DFT results

Formula, Case, Theory, Remark, Result
gas-phase reaction InH2Br → InH + HBr, -, ωB97M(2)//PBE0-D3(BJ), not checked against measurements, one-step activation enthalpy at 298 K 189.0 kJ/mol
gas-phase reaction Al(OiPr)3 + NH3 → Al(NH2)(OiPr)2 + iPrOH, -, r2SCAN-D4//PBE0-D3(BJ), not checked against measurements; the saddle lies below the separated products; the reactants first form a complex; the barrier from the reactants' complex may be much higher, "enthalpy of activation at 298 K (one step, relative to separated reactants) -43.4 kJ/mol"
the gas-phase oxidative addition CuCl + CH3OH → CuH(CH3O)Cl, -, PW6B95-D3(BJ)//ωB97X-D3(BJ), the same calculation in ωB97M-V missed its lab check on activation energies, activation enthalpy at 298 K relative to the separated reactants on the triplet surface 261.5 kJ/mol
bimolecular gas-phase exchange MoF6 + SiCl4 → MoClF5 + SiCl3F, -, PW6B95-D3(BJ)//ωB97X-D3(BJ), not checked against measurements, "ΔH‡ (298 K, singlet path, vs. separated reactants) 108.2 kJ/mol"
gas-phase reaction SiMe2(NMe2)2 + NH3 → SiMe2(NH2)(NMe2) + HNMe2, -, ωB97M(2)//PBE0-D3(BJ), not checked against measurements; the barrier from the reactants' complex may be much higher, "enthalpy of activation at 298 K (one step, relative to separated reactants) 137.2 kJ/mol"
the gas-phase reaction Si(vinyl)(OMe)3 → SiH(OMe)3 + C2H2, -, CCSD(T)//PBE0-D3(BJ), not checked against measurements, one-step activation enthalpy at 298 K 381.8 kJ/mol
gas-phase reaction GeCl3(OEt) → GeHCl3 + MeCHO, -, PBE0-D3(BJ), not checked against measurements, one-step activation enthalpy at 298 K 265.3 kJ/mol; one-step entropy change on activation at 298 K and 1 bar 10 J/(mol K)
the gas-phase oxidative addition Rh(C2H4)(acac) + Si2H6 → Rh(C2H4)(SiH3)2(acac), acac: acetylacetonate, PW6B95-D3(BJ)//ωB97X-D3(BJ), the same calculation in ωB97M-V missed its lab check on activation energies, "ΔH‡ (298 K, singlet path, vs. separated reactants) -102.8 kJ/mol"
the gas-phase oxidative addition RhCl(CO) + SiH2Cl2 → Rh(SiH2Cl)Cl2(CO), -, CCSD(T)//ωB97X-D3(BJ), "the same calculation in ωB97M-V missed its lab check on activation energies; a large T1 diagnostic; its basis overbinds saddles with such heavy atoms, so the barrier is probably too low", activation enthalpy at 298 K relative to the separated reactants on the triplet surface 37.3 kJ/mol
the gas-phase reaction IrCp(CO)2 + NH3 → Ir(NH2)(CO)2 + CpH, -, ωB97M(2)//PBE0-D3(BJ), not checked against measurements; the saddle lies below the separated products; the barrier from the reactants' complex may be much higher, "enthalpy of activation at 298 K (one step, relative to separated reactants) 129.8 kJ/mol"
gas-phase reaction Ga(NEt2)3 + H2S → Ga(NEt2)2(SH) + HNEt2, -, ωB97M(2)//PBE0-D3(BJ), not checked against measurements; the reactants first form a complex; the barrier from the reactants' complex may be much higher, "enthalpy of activation at 298 K (one step, relative to separated reactants) -3.0 kJ/mol"
the gas-phase reaction Y(NEtMe)3 + H2O → Y(NEtMe)2(OH) + HNEtMe, -, ωB97M(2)//ωB97M-V, not checked against measurements; the saddle lies below the separated products; the reactants first form a complex; the barrier from the reactants' complex may be much higher, "enthalpy of activation at 298 K (one step, relative to separated reactants) -88.7 kJ/mol"
bimolecular gas-phase exchange NbI5 + SiH2Cl2 → NbClI4 + SiH2ClI, -, PW6B95-D3(BJ)//ωB97X-D3(BJ), not checked against measurements, "ΔH‡ (298 K, singlet path, vs. separated reactants) 57.1 kJ/mol"
bimolecular gas-phase exchange IrH(CO)4 + SiH2Cl2 → IrCl(CO)4 + SiH3Cl, -, PW6B95-D3(BJ)//ωB97X-D3(BJ), "not checked against measurements; part of the path wasn't followed, so the barrier may be higher", "ΔH‡ (298 K, singlet path, vs. separated reactants) 157.5 kJ/mol"
the gas-phase addition MoO2Cl2 + HI → MoO(OH)Cl2I, -, CCSD(T)//ωB97X-D3(BJ), "not checked against measurements; its basis overbinds saddles with such heavy atoms, so the barrier is probably too low", "ΔH‡ (298 K, singlet path, vs. separated reactants) 67.4 kJ/mol"
gas-phase reaction Cu(NEt2) → CuH + EtN=CHMe, -, ωB97M(2)//PBE0-D3(BJ), not checked against measurements, one-step activation enthalpy at 298 K 135.1 kJ/mol
gas-phase reaction La(OMe)3 + H2O → La(OH)(OMe)2 + MeOH, -, ωB97M-V//PBE0-D3(BJ), not checked against measurements; the saddle lies below the separated products; the reactants first form a complex; the barrier from the reactants' complex may be much higher, "enthalpy of activation at 298 K (one step, relative to separated reactants) -63.3 kJ/mol; Δ‡G (one step, 298 K, 1 bar, from separated reactants) -18 kJ/mol; Δ‡G (one step, 500 K, 1 bar, from separated reactants) 14 kJ/mol; Δ‡G (one step, 700 K, 1 bar, from separated reactants) 46 kJ/mol"
gas-phase reaction H2O + Si(OH)3(Si(OH)3) → SiH(OH)3 + Si(OH)4, "second reactant: a molecular model of an oxygen vacancy, which is an Si-Si bond; surface modeled: silica", ωB97M-V//ωB97X-D3(BJ), not checked against measurements, "ΔH‡ (298 K, singlet path, vs. separated reactants) 114.8 kJ/mol"
the gas-phase protolysis Si(CH3)4 + HCOOH → Si(CH3)3(OCHO) + CH4, -, PW6B95-D3(BJ)//ωB97X-D3(BJ), the same calculation in ωB97M-V missed its lab check on activation energies, "ΔH‡ (298 K, singlet path, vs. separated reactants) 164.4 kJ/mol"
the gas-phase silylation Ti(N(CH3)2)3Cp + SiH4 → Ti(N(CH3)2)3(SiH3) + CpH, -, PBE0-D3(BJ)//ωB97X-D3(BJ), not checked against measurements, "ΔH‡ (298 K, singlet path, vs. separated reactants) 210.4 kJ/mol"
abstraction reaction GaF3 + CH3 → GaF2 + CH3F in the gas phase, -, PW6B95-D3(BJ)//ωB97X-D3(BJ), the same calculation in ωB97M-V missed its lab check on activation energies, activation enthalpy ΔH‡ at 298 K for the doublet pathway from isolated reactants 89.4 kJ/mol
gas-phase reaction TiCl4 + HF → TiFCl3 + HCl, -, CCSD(T)//PBE0-D3(BJ), not checked against measurements; the barrier from the reactants' complex may be much higher, "enthalpy of activation at 298 K (one step, relative to separated reactants) 39.3 kJ/mol"
gas-phase reaction Ta(NtBu)(NEtMe)3 + NH3 → Ta(NtBu)(NH2)(NEtMe)2 + HNEtMe, -, ωB97M-V//PBE0-D3(BJ), not checked against measurements; the barrier from the reactants' complex may be much higher, "enthalpy of activation at 298 K (one step, relative to separated reactants) 27.6 kJ/mol; Δ‡G (one step, 298 K, 1 bar, from separated reactants) 78 kJ/mol; Δ‡G (one step, 500 K, 1 bar, from separated reactants) 112 kJ/mol; Δ‡G (one step, 700 K, 1 bar, from separated reactants) 146 kJ/mol"
gas-phase reaction Si(nPr)(OMe)3 + NH3 → Si(NH2)(OMe)3 + C3H8, -, r2SCAN-D4//PBE0-D3(BJ), not checked against measurements; the barrier from the reactants' complex may be much higher, "enthalpy of activation at 298 K (one step, relative to separated reactants) 188.0 kJ/mol"
gas-phase reaction InH2(NH2) → InH + NH3, -, ωB97M-V//PBE0-D3(BJ), not checked against measurements, one-step activation enthalpy at 298 K 219.1 kJ/mol; single-step barrier height in Gibbs free energy at 298 K and 1 bar 218 kJ/mol; single-step barrier height in Gibbs free energy at 500 K and 1 bar 218 kJ/mol; single-step barrier height in Gibbs free energy at 700 K and 1 bar 218 kJ/mol
gas-phase reaction Si(nPr)4 → SiH(nPr)3 + propene, -, r2SCAN-D4//PBE0-D3(BJ), not checked against measurements, one-step activation enthalpy at 298 K 327.4 kJ/mol
gas-phase reaction GaMe2(tBu) → GaHMe2 + Me2C=CH2, -, r2SCAN-D4//PBE0-D3(BJ), the same calculation in ωB97M-V missed its lab check, one-step activation enthalpy at 298 K 130.2 kJ/mol
gas-phase reaction Ni(dmap)2 → NiH(dmap) + CH3N(CH3)CH2C(CH3)O, dmap: 1-dimethylamino-2-propoxide, ωB97M(2)//ωB97M-V, the same calculation in ωB97M-V missed its lab check on main-group barriers; the saddle lies below the separated products; a ground state's spin is unsure; the products need a change of spin, "ΔH‡(298 K), single step 176.2 kJ/mol"
gas-phase reaction InI3 + HF → InFI2 + HI, -, ωB97M(2)//ωB97M-V, not checked against measurements; the saddle lies below the separated products; the barrier from the reactants' complex may be much higher, "enthalpy of activation at 298 K (one step, relative to separated reactants) 48.5 kJ/mol"
the gas-phase protolysis Rh(C2H4)2Cp + N2H4 → Rh(NH2NH)(C2H4)2 + CpH, -, PBE0-D3(BJ)//ωB97X-D3(BJ), the same calculation in ωB97M-V missed its lab check on activation energies, "ΔH‡ (298 K, singlet path, vs. separated reactants) 124.7 kJ/mol"
reaction of BCl3 with N2H4 to form BCl2NHNH2 and HCl in the gas phase, -, r2SCAN-D4//ωB97X-D3(BJ), the same calculation in ωB97M-V missed its lab check on activation energies, "ΔH‡ (298 K, singlet path, vs. separated reactants) -13.0 kJ/mol"
gas-phase reaction AlMe2(NHiPr) → AlHMe2 + HN=CMe2, -, r2SCAN-D4//PBE0-D3(BJ), not checked against measurements; the saddle lies below the separated products, one-step activation enthalpy at 298 K 116.6 kJ/mol